At the PBEsol level, the Ti-Mn-Fe compound Ti₂MnFe (Pm3̄m) shows an incompressibility of 199 GPa. At the SCAN level, Hf3PtS7Se (P3m1) shows a hole eff. mass (directional harmonic avg.) of 0.319 m₀. According to r2SCAN, ScAg2O4 (I41/a) (-2% biaxial strain in the (001) plane) (remark: doubtful: the average over energy may be far from the value at the Fermi level itself, and can even change the other way) has a DOS near EF (about ±0.4 eV) of 0.501 states/eV per atom. According to HSE06, NpCuPO (P4/nmm) (uniaxially strained by +2.4% along [001]) has a net magnetization of 0.75 μ_B/atom.